Crystal & Space group & Functional & Remark & Result \\
\hline
AlAg$_{2}$TeSe$_{4}$ & No. 1 & r²SCAN+rVV10 & - & ε$_{2}$ at 0.5 eV excluding the intraband (Drude) term 4.5; ε$_{2}$ at 0.75 eV excluding the intraband (Drude) term 12; ε$_{2}$ at 1 eV excluding the intraband (Drude) term 7.1; ε$_{2}$ at 1.25 eV excluding the intraband (Drude) term 3.2; ε$_{2}$ at 1.5 eV excluding the intraband (Drude) term 3.1; ε$_{2}$ at 2 eV excluding the intraband (Drude) term 5.4 \\
Ti$_{2}$Ba$_{2}$O$_{5}$ & No. 47 & r²SCAN+U & - & real part of the dielectric function at 633 nm 3.7; Im(ε) at 633 nm 0.88 \\
In$_{3}$Ni$_{12}$Sb & No. 123 & HSE06 & - & calculated bandgap energy 0.00 eV \\
GaIn$_{2}$Ba & No. 38 & r2SCAN & - & unscreened intraband plasma energy 3.66 eV; minimum unscreened plasma energy over polarizations 3.25 eV; lowest plasmon energy 10.36 eV; −Re(ε)/Im(ε) at a wavelength of 633 nm 0.10; absorptance averaged over the solar spectrum in the opaque limit 35 %; luminous transmittance of a 10 nm thick film 16 % \\
Al$_{2}$CaSi$_{2}$ & No. 194 & r2SCAN & - & hyperbolic bandwidth 0.00 eV; absorptive part ε$_{2}$ of the interband dielectric function averaged from 800 to 2500 nm 3.1 \\
ZnAu$_{2}$Pd & No. 139 & r2SCAN & - & R(450 nm) 51 %; R(550 nm) 63 %; R(633 nm) 66 %; R(650 nm) 66 % \\
Sc2RhIrAl4 & Amm2 & r2SCAN & - & formation energy -0.88 eV atom⁻¹ \\
Al$_{3}$BC$_{3}$ & No. 194 & r²SCAN shifted to the HSE06 gap & - & n(0) 2.43; ε$_{inf}$ 5.91; 589 nm refractive index 2.53; Δn (long-wavelength limit) 0.481; birefringence at 589 nm 0.569; Abbe number 19 \\
PaBa$_{2}$Cs$_{3}$Te$_{6}$ & No. 12 & r²SCAN+rVV10 & - & occupation n_5p per Cs atom 6.0; barycentre of the filled part of the Cs 5p band referenced to the valence band edge E$_{v}$ -8.19 eV; occupation n_5p per Ba atom 6.0; barycentre of the filled part of the Ba 5p band referenced to the valence band edge E$_{v}$ -12.52 eV; occupation n_6d per Pa atom 2.8; occupation n_5f per Pa atom 1.7 \\
ZnCaGe & No. 187 & r2SCAN & - & real part of the dielectric function at 633 nm 20; Im(ε) at 633 nm 20 \\
UAcCeS$_{6}$ & No. 163 & r²SCAN+rVV10 & - & mean Bader charge on cerium atoms 1.99 e; mean Bader charge on actinium atoms 2.18 e; mean Bader charge on uranium atoms 2.20 e; mean Bader charge on sulfur atoms -1.06 e \\
RhNa$_{3}$O$_{4}$ & No. 13 & r2SCAN & - & EFG tensor eigenvalue V$_{zz}$ for Rh -4.38 ×10²¹ V/m²; Rh-site field-gradient asymmetry parameter 0.08 \\
GaHfIr$_{2}$ & No. 139 & r2SCAN & metallic, and in good metals electrons carry most of the heat & electronic thermal conductivity from the Wiedemann–Franz law at 300 K 73 W m-1 K-1; K/G 2.40; longitudinal wave velocity 4.67 km s⁻¹; transverse sound velocity 2.42 km s⁻¹; Debye-averaged speed of sound 2.71 km s⁻¹; θ$_{D}$ 322 K; minimum lattice thermal conductivity 0.85 W m-1 K-1 \\
Pt$_{6}$VSc & No. 123 & r2SCAN & - & EFG tensor eigenvalue V$_{zz}$ for Sc 0.21 ×10²¹ V/m²; Sc-site field-gradient asymmetry parameter 0.00; magnitude of e²qQ/h at the Sc site 1.13 MHz; highest NQR transition frequency for Sc 0.241 MHz; EFG tensor eigenvalue V$_{zz}$ for V -3.07 ×10²¹ V/m²; V-site field-gradient asymmetry parameter 0.00 \\
InNa$_{6}$Br$_{8}$ & No. 225 & r²SCAN+rVV10 & - & magnitude of e²qQ/h at the In site 0.635 MHz; highest NQR transition frequency for In 0.106 MHz \\
Sn$_{2}$AuLa & No. 11 & r2SCAN & - & absorptive part ε$_{2}$ of the interband dielectric function averaged from 800 to 2500 nm 36 \\
ZnTl$_{2}$Cs$_{2}$F$_{6}$ & No. 12 & r2SCAN & - & first-neighbor distance r(Zn–F) 2.01 Å; first-neighbor distance r(Tl–F) 2.49 Å; first-neighbor distance r(Cs–F) 2.88 Å \\
Zn$_{2}$Mn & No. 141 & r2SCAN & - & R(450 nm) 57 %; R(550 nm) 61 %; R(633 nm) 64 %; R(650 nm) 64 % \\
A15 IrMo$_{3}$ & - & r2SCAN & - & real part of the dielectric function at 633 nm -13; Im(ε) at 633 nm 38 \\
Dy$_{4}$O$_{7}$BCl & No. 14 & r2SCAN & - & m$_{h}$* (13° from c*) 5.6 m0; m*$_{h}$,b 6.7 m0; hole eff. mass (13° from a) 16 m0 \\
CdMgBaF$_{6}$ & No. 74 & r2SCAN & - & convex hull distance ΔE$_{hull}$ 50 meV atom⁻¹; cohesive energy of the solid 4.58 eV atom⁻¹; mass density 5.04 g cm⁻³ \\
W$_{2}$ScCuO$_{8}$ & No. 2 & r2SCAN & - & K/G 1.96; longitudinal wave velocity 5.25 km s⁻¹; transverse sound velocity 2.90 km s⁻¹; Debye-averaged speed of sound 3.23 km s⁻¹; θ$_{D}$ 421 K; minimum lattice thermal conductivity 1.2 W m-1 K-1 \\
FeHP2O7 & P21/c & HSE06 & - & calculated lowest direct bandgap 4.07 eV \\
C13H11CoNO6 & P-1 & r²SCAN+rVV10 & - & magnetization M 0.09 Bohr magnetons per atom \\